DFT results

InGaZnO4 in P2/m, F on O's site next to Li on Zn's site, Ga and Zn ordered in rows, charge +2, spin 1, on the O site with 3 In and 1 Zn at a mean 2.12 Å, about C1 symmetry, nucleus: Zn with 4 O at 1.93 to 1.99 Å, 2.55 Å from the atom with the most spin | DD-PBE0 on HSE06 geometries (remark: the isotropic part lacks core polarization) | isotropic ⁶⁷Zn hyperfine coupling a -8.94 MHz | axial ⁶⁷Zn hyperfine coupling b (A∥ = a + 2b) 0.95 MHz
monoclinic HfO2, F–H defect pair (F_O–H_i), on the O site with 4 Hf neighbours at a mean 2.20 Å, net spin 1 μB at charge -1 and 0 μB at charge -2, in a metastable form at charge -1 | r2SCAN (remark: it has rearranged away from the named sites; one charge is never the lowest (negative U); the host also self-traps holes; such energies were too low in their lab check) | vertical emission energy if radiative (hole capture at charge -2) 3.59 eV
H-transfer step from adsorbed SiH3Br to the Mo(110) surface, SiH3Br* → SiH2Br* + H* | optB88-vdW//rev-vdW-DF2 (remark: the same calculation in rev-vdW-DF2 missed its lab check; it probably has a faster way to split; no saddle was found on the path) | energy of the proposed path's top above the adsorbed reactant 0.00 eV | energy of the proposed path's top relative to the gas-phase reactant -2.37 eV
amorphous SiO2 with 4.1×10¹⁴ OH/cm², reaction O-H* + Zr(NMe2)4 → O-Zr(NMe2)3* + HNMe2 (Zr(NMe2)4 = tetrakis(dimethylamido)zirconium) at a full inhibitor layer of (dimethylamino)trimethylsilane (bound by SiMe3(NMe2) + H* → SiC3H9* + C2H7N; 2.8 per nm²), 1.45 nm² cell, gas at 10 Pa | transition-state theory on rev-vdW-DF2//r2SCAN+rVV10 (remark: not checked against measurements; one patch of a glass that a learned potential made; the slab has a lower form; with estimated vibrations) | Arrhenius activation energy of the reaction from the adsorbed state (250 °C) 1.56 eV | log10 of the rate constant of the reaction from the adsorbed state in s⁻¹ (250 °C) -6.3 | log10 of the reverse rate constant in s⁻¹ (250 °C) 7.0 | log10 of the reaction probability per collision (250 °C) -20.5
3C-SiC in F-43m, cubic, Pb at the Si position | HSE06 | distance from the Pb atom to its nearest neighbour, C (charge 0) 2.15 Å | displacement of the Pb atom from the lattice site (charge 0) 0.00 Å
dissociative electron attachment to gas-phase Hf(OH)4 forming OH⁻ and Hf(OH)3 | PBE0-D3(BJ)//ωB97X-D3(BJ) (remark: not checked against measurements) | thermochemical threshold energy at 0 K 3.89 eV
Si2N2O (amorphous), reaction Si-N + H2O → Si-OH + H-N of one molecule with one Si-N bond, at one 1.79 Å bond picked for a low transition state, with the attacked Si bonded to 4 N, and the leaving N to 3 Si at angles of 93° and 156° to the bond, with the molecule beside it, before it reacts | r2SCAN+rVV10 (remark: a learned potential made the glass) | distance from the attacked Si to the leaving N 1.79 Å | distance from the attacked Si to the molecule's O 3.30 Å | distance from the molecule's O to the transferred H 0.97 Å | distance from the leaving N to the transferred H 3.57 Å
free-standing rutile (P42/mnm) GeO2(100) slab with 10 cation layers, bare | PBEsol on r2SCAN+rVV10 geometries (remark: not checked against measurements) | surface energy (mean of both faces) 1.0 J/m² | energy relative to the bulk rutile (P42/mnm) phase 162.9 meV per cation | magnitude of the difference between its faces' vacuum levels 0.00 eV